crystal & symmetry & theory & result \\
\hline
rhombohedral Na₄Sn₂Si₃O₁₂ & No. 167 & r²SCAN & electron density of states mass 0.42 m_e; effective density of conduction states at 300 K 6.9e+18 per cm³; distance to the next conduction band 1.29 eV; hole mass 2.2 m_e; hole density of states mass 2.4 m_e; effective density of valence states at 300 K 9.3e+19 per cm³ \\
monoclinic Ca₆AsP₂Br₃ & No. 12 & r²SCAN+rVV10 & electron density of states mass 1.2 m_e; effective density of conduction states at 300 K 3.1e+19 per cm³; distance to the next conduction band 0.54 eV; hole mass 2.0 m_e; hole density of states mass 2.9 m_e; effective density of valence states at 300 K 1.2e+20 per cm³ \\
Mg2HgZnS4 & I-42m & r²SCAN & electron density of states mass 0.23 m_e; effective density of conduction states at 300 K 2.8e+18 per cm³; distance to the next conduction band 1.81 eV; hole mass 1.1 m_e; hole density of states mass 2.3 m_e; effective density of valence states at 300 K 8.7e+19 per cm³ \\
rhombohedral FrTbTe₂ & No. 166 & r²SCAN+rVV10 & electron density of states mass 1.2 m_e; effective density of conduction states at 300 K 3.1e+19 per cm³; distance to the next conduction band 1.78 eV; hole mass 0.55 m_e; hole density of states mass 1.2 m_e; effective density of valence states at 300 K 3.2e+19 per cm³ \\
monoclinic RbCrV₂O₇ & No. 13 & r²SCAN+U & electron density of states mass 7.5 m_e; effective density of conduction states at 300 K 5.1e+20 per cm³; distance to the next conduction band of its spin 0.01 eV; distance to the conduction bottom of the other spin 0.01 eV; hole mass 13 m_e; hole density of states mass 15 m_e \\
monoclinic NaAlUO₅ & No. 15 & r²SCAN & electron density of states mass 43 m_e; effective density of conduction states at 300 K 7.1e+21 per cm³; distance to the next conduction band 0.00 eV; hole mass 3.9 m_e; hole density of states mass 9.5 m_e; effective density of valence states at 300 K 7.4e+20 per cm³ \\
Cs3Ho2TmSe6 & C2/m & r²SCAN+rVV10 & electron density of states mass 1.1 m_e; effective density of conduction states at 300 K 3e+19 per cm³; distance to the next conduction band 0.52 eV; hole mass 0.75 m_e; hole density of states mass 1.5 m_e; effective density of valence states at 300 K 4.5e+19 per cm³ \\
triclinic BaAg₂NpBr₈ & No. 2 & r²SCAN+rVV10 & electron density of states mass 9.4 m_e; effective density of conduction states at 300 K 7.3e+20 per cm³; distance to the next conduction band of its spin 0.02 eV; distance to the conduction bottom of the other spin 0.64 eV; hole mass 4.0 m_e; hole density of states mass 6.1 m_e \\
C15H12Br2N2 & P-1 & r²SCAN+rVV10 & electron density of states mass 3.8 m_e; effective density of conduction states at 300 K 1.9e+20 per cm³; distance to the next conduction band 0.19 eV; hole mass 5.6 m_e; hole density of states mass 4.7 m_e; effective density of valence states at 300 K 2.5e+20 per cm³ \\
orthorhombic SrHBr₃ & No. 33 & r²SCAN+rVV10 & electron density of states mass 0.36 m_e; effective density of conduction states at 300 K 5.5e+18 per cm³; distance to the next conduction band 0.34 eV; hole mass 3.7 m_e; hole density of states mass 3.2 m_e; effective density of valence states at 300 K 1.4e+20 per cm³ \\
PaI3Cl & C2/m & r²SCAN+rVV10 & electron density of states mass 14 m_e; effective density of conduction states at 300 K 1.3e+21 per cm³; distance to the next conduction band of its spin 0.00 eV; hole density of states mass 29 m_e; effective density of valence states at 300 K 3.9e+21 per cm³; distance to the next valence band of its spin 0.00 eV \\
SrGeF4 & P4/nmm & r²SCAN+rVV10 & electron density of states mass 2.2 m_e; effective density of conduction states at 300 K 8e+19 per cm³; distance to the next conduction band 0.00 eV; hole mass 3.5 m_e; hole density of states mass 12 m_e; effective density of valence states at 300 K 1.1e+21 per cm³ \\
C6H6ClN3O2 & Pc & r²SCAN+rVV10 & electron density of states mass 8.9 m_e; effective density of conduction states at 300 K 6.7e+20 per cm³; distance to the next conduction band 0.06 eV; hole mass 3.4 m_e; hole density of states mass 3.5 m_e; effective density of valence states at 300 K 1.7e+20 per cm³ \\
orthorhombic LaPr₂N₃ & No. 71 & r²SCAN & electron density of states mass 0.44 m_e; effective density of conduction states at 300 K 7.4e+18 per cm³; distance to the next conduction band 1.14 eV; hole mass 0.34 m_e; hole density of states mass 1.3 m_e; effective density of valence states at 300 K 3.6e+19 per cm³ \\
monoclinic Ag₂In₂TeS₃ & No. 5 & r²SCAN+rVV10 & electron density of states mass 0.12 m_e; effective density of conduction states at 300 K 1e+18 per cm³; distance to the next conduction band 1.96 eV; hole mass 0.68 m_e; hole density of states mass 0.77 m_e; effective density of valence states at 300 K 1.7e+19 per cm³ \\
monoclinic KNaGa₂I₄ & No. 10 & r²SCAN+rVV10 & electron density of states mass 0.55 m_e; effective density of conduction states at 300 K 1e+19 per cm³; distance to the next conduction band 0.56 eV; hole mass 2.0 m_e; hole density of states mass 2.7 m_e; effective density of valence states at 300 K 1.1e+20 per cm³ \\
tetragonal GdCuOS & No. 129 & r²SCAN & electron density of states mass 0.39 m_e; effective density of conduction states at 300 K 6.2e+18 per cm³; distance to the next conduction band of its spin 0.19 eV; hole mass 1.2 m_e; hole density of states mass 2.7 m_e; effective density of valence states at 300 K 1.1e+20 per cm³ \\
tetragonal Ca₃Cu₂O₄I₂ & No. 139 & r²SCAN+rVV10 & electron density of states mass 2.9 m_e; effective density of conduction states at 300 K 1.3e+20 per cm³; distance to the next conduction band of its spin 0.00 eV; hole mass 0.53 m_e; hole density of states mass 2.8 m_e; effective density of valence states at 300 K 1.2e+20 per cm³ \\
monoclinic Na₂ScPuS₄ & No. 10 & r²SCAN & electron density of states mass 13 m_e; effective density of conduction states at 300 K 1.2e+21 per cm³; distance to the next conduction band of its spin 0.05 eV; hole mass 16 m_e; hole density of states mass 7.5 m_e; effective density of valence states at 300 K 5.2e+20 per cm³ \\
monoclinic CaPtH₃ & No. 15 & r²SCAN & electron density of states mass 0.47 m_e; effective density of conduction states at 300 K 8.1e+18 per cm³; distance to the next conduction band 0.24 eV; hole mass 0.90 m_e; hole density of states mass 1.5 m_e; effective density of valence states at 300 K 4.5e+19 per cm³ \\
rhombohedral PaSnCl₆ & No. 148 & r²SCAN+rVV10 & electron density of states mass 4.3 m_e; effective density of conduction states at 300 K 2.2e+20 per cm³; distance to the next conduction band of its spin 0.02 eV; distance to the conduction bottom of the other spin 0.39 eV; hole density of states mass 25 m_e; effective density of valence states at 300 K 3.1e+21 per cm³ \\
rhombohedral CaPb₂Br₆ & No. 166 & r²SCAN+rVV10 & electron density of states mass 0.63 m_e; effective density of conduction states at 300 K 1.3e+19 per cm³; distance to the next conduction band 0.13 eV; hole mass 2.7 m_e; hole density of states mass 3.7 m_e; effective density of valence states at 300 K 1.8e+20 per cm³ \\
Mg3ZnTe4 & P-43m & r²SCAN+rVV10 & electron density of states mass 0.32 m_e; effective density of conduction states at 300 K 4.5e+18 per cm³; distance to the next conduction band 0.54 eV; hole mass 0.85 m_e; hole density of states mass 2.8 m_e; effective density of valence states at 300 K 1.2e+20 per cm³ \\
rhombohedral CrC₃N₃H₆S₆ & No. 148 & r²SCAN+rVV10 & electron density of states mass 4.0 m_e; effective density of conduction states at 300 K 2e+20 per cm³; distance to the next conduction band of its spin 0.00 eV; distance to the conduction bottom of the other spin 0.50 eV; hole mass 3.6 m_e; hole density of states mass 3.6 m_e \\
monoclinic Mg(NO₃)₂·6H₂O & No. 14 & r²SCAN+rVV10 & electron density of states mass 16 m_e; effective density of conduction states at 300 K 1.7e+21 per cm³; distance to the next conduction band 0.00 eV; hole mass 28 m_e; hole density of states mass 14 m_e; effective density of valence states at 300 K 1.3e+21 per cm³ \\
orthorhombic Mg₃Co₂O₇ & No. 36 & r²SCAN+U & electron density of states mass 1.3 m_e; effective density of conduction states at 300 K 3.7e+19 per cm³; distance to the next conduction band of its spin 0.13 eV; distance to the conduction bottom of the other spin 0.82 eV; hole mass 5.6 m_e; hole density of states mass 6.1 m_e \\
RbNa2In3Br6 & C2/m & r²SCAN+rVV10 & electron density of states mass 1.1 m_e; effective density of conduction states at 300 K 2.9e+19 per cm³; distance to the next conduction band 0.15 eV; hole mass 3.1 m_e; hole density of states mass 4.1 m_e; effective density of valence states at 300 K 2.1e+20 per cm³ \\
monoclinic SrGaH₄I & No. 12 & r²SCAN & electron density of states mass 1.6 m_e; effective density of conduction states at 300 K 5.1e+19 per cm³; distance to the next conduction band 0.00 eV; hole mass 3.7 m_e; hole density of states mass 11 m_e; effective density of valence states at 300 K 8.6e+20 per cm³ \\
rhombohedral Ba₆Bi₂Al₁₂O₂₇ & No. 146 & r²SCAN & electron density of states mass 3.3 m_e; effective density of conduction states at 300 K 1.5e+20 per cm³; distance to the next conduction band 0.02 eV; hole mass 12 m_e; hole density of states mass 11 m_e; effective density of valence states at 300 K 8.6e+20 per cm³ \\
orthorhombic KMgGaF₆ & No. 74 & r²SCAN & electron density of states mass 0.58 m_e; effective density of conduction states at 300 K 1.1e+19 per cm³; distance to the next conduction band 3.00 eV; hole mass 6.6 m_e; hole density of states mass 10 m_e; effective density of valence states at 300 K 8.5e+20 per cm³ \\
monoclinic C₆H₁₄CuN₂O₅ & No. 15 & r²SCAN+rVV10 & electron density of states mass 16 m_e; effective density of conduction states at 300 K 1.6e+21 per cm³; distance to the next conduction band of its spin 1.95 eV; hole mass 27 m_e; hole density of states mass 16 m_e; effective density of valence states at 300 K 1.6e+21 per cm³ \\
monoclinic C₆H₁₄N₂O₉ & No. 15 & r²SCAN+rVV10 & electron density of states mass 3.9 m_e; effective density of conduction states at 300 K 1.9e+20 per cm³; distance to the next conduction band 0.00 eV; hole mass 5.6 m_e; hole density of states mass 13 m_e; effective density of valence states at 300 K 1.1e+21 per cm³ \\